r²SCAN+rVV10 predicts that TlCuHfTe3 [P21/m] has a bulk modulus K of 35 GPa.
r²SCAN gives PdPtCu6 [Fm-3m] a bulk modulus K of 180 GPa.
r²SCAN+rVV10 gives Ta₂NiS₆ [P3̄m1, trigonal] a bulk modulus K of 51 GPa.
r²SCAN+rVV10 gives ordered Sn₀.₅Ge₀.₅Te [R3m, rhombohedral] a bulk modulus K of 26 GPa.